Computed values

We ran PBEsol+D3(BJ) on KRb3Al4As4O2 (space group P1) (remark: doubtful: it includes the strain energy of another functional's geometry) and found that its energy relative to the composition-weighted average of Rb2Al2As2O and K2Al2As2O in their C2/m forms is 2.837 meV/atom.